DFT results

formula; symmetry; case; functional; remark; result
TiCoBi; F-43m, no. 216; -; r²SCAN; -; "shear modulus 62 GPa; Young's modulus 162 GPa"
WTeSe; P63mc, no. 186; -; r²SCAN+rVV10, without spin-orbit coupling, over all directions; -; average electron effective mass 0.50 m_e
Ac4Bi2O3; P42/nnm; -; r²SCAN+rVV10; the magnetic order is undecided; "maximum atomic magnetic moment μ_max 0.07 μB; magnetization 0.03 T; absolute DOS spin polarization at EF 9 %"
Ca2WO5; P21, no. 4; -; r²SCAN+U; -; total magnetic moment per atom 0.00 Bohr magnetons per atom
YSiHBrF3; Cmcm, no. 63; -; r²SCAN; -; calculated band gap Eg 2.84 eV
Y4P2S; R-3m; (0001) surface; r²SCAN; -; WF 3.36 eV
CuBe2BS4; Pmc21; -; HSE; -; calculated band gap Eg 3.73 eV
Pt4HgZn3; P4/mmm; -; phonons alone in PBEsol, at 300 K; -; electron mean free path at 300 K 31.1 nm